First-principles data

NbTe3 (Cmcm) by vdW-DF-cx → density 7.68 g/cm³, energy above competing phases -7 meV/atom, states at Fermi level 0.46 per eV per atom
trigonal BaCd2Cl6 (P-31m) by G0W0@r2SCAN → calculated band gap by G0W0 6.57 eV